Calculated properties

hydrogen-passivated Ge(100)-2×1 surface with one hydrogen atom on each dimer atom, etch step (*Ge)2(*GeH)GeF + HF(g) + NH3(g) → (*Ge)(*GeH)GeF2 + *GeH + NH3(g) (HF breaking the Ge-Ge back bond, with NH3 as the proton's relay), 1.28 nm² cell / rev-vdW-DF2//r²SCAN+rVV10 (remark: not checked against measurements) / simultaneous adsorption energy of both reactant molecules (below zero when bound): -1.19 eV / E(separated products) − E(separated reactants): 0.09 eV / ΔE (separated reactants → adsorbed products): -0.23 eV / desorption energy E_des of the volatile product: 0.31 eV